DFT results

[DFT-PBEsol] B19 PtTi(001) surface, slab thickness = 19.3 Å: surface energy = 1.98 J/m2
[DFT-PBEsol] Nb2Zr3HfN6 [No. 187]: density of states within about 0.4 eV of the Fermi level = 0.345 states/eV per atom
[DFT-PBEsol] Co4NiSi10 [C2/m], Pt substituting for Co (site 2 of 2), 25% Pt: density of states within about 0.4 eV of the Fermi level = 0.246 states/eV per atom
[PET-OMat-S (machine-learned potential)] Ni2AsBi [No. 187]: bulk modulus = 106 GPa
[DFT (LDA)] MoSeTe [No. 156], ultrathin sheet, 4 monolayers: cleavage energy = 0.27 J/m2
[DFT-PBEsol] Cu2Ag2LiCl5 [No. 8]: mean electron mass = 0.37 m_e
[DFT-PBEsol] In2Cd(001) surface [No. 12], slab thickness = 7.6 Å: computed band gap = 0.00 eV
[DFT-PBEsol] IrRuSi2 [No. 123]: density of states within about 0.4 eV of the Fermi level = 0.648 states/eV per atom
[DFT (LDA)] minrecordite (ZnCaC2O6): computed band gap = 3.94 eV
[SCAN] GaAlIn3ScN6 [No. 8]: computed band gap = 1.32 eV
[DFT-PBEsol] Sc4YN5(100) surface [No. 12], slab thickness = 9.3 Å: ionization energy = 3.81 eV
[rSCAN] Hg2Zn7S3Te6 [No. 8] (remark: doubtful: it includes the strain energy of another functional's geometry): energy of formation = -0.52 eV/atom